First-principles data

Si(100)-(2×1), with one H on each dimer atom, band of the N-C stretch of CH2 bonded to C and N (mixed with the C-C stretch of CH3 bonded to C; the lower in wavenumber of 2 such; one mode per cell) at the reacting site after the step Si-H* + Hf(NEtMe)4 → Si-Hf(NEtMe)3* + HNEtMe, 1.2 nm² cell | r2SCAN+rVV10 (remark: not checked against measurements; the product may have lower forms) | IR intensity per cell with the field normal to the surface: 0.0 km/mol
OH-terminated α-cristobalite SiO2(101) with 4.9 single Si-OH groups per nm², band of the bend of OH bonded to Si (mixed with the Si-O stretch of OH bonded to Si; motion of the slab's own bonds; one mode per cell) at the reacting site before the step O-H* + Ru(EtCp)(dmpd) → O-Ru(dmpd)* + EtCpH (dmpd = 2,4-dimethylpentadienyl), supercell cross-section 1.6 nm² | GGA-PBEsol (remark: not checked against measurements) | IR intensity per cell with the field normal to the surface: 11 km/mol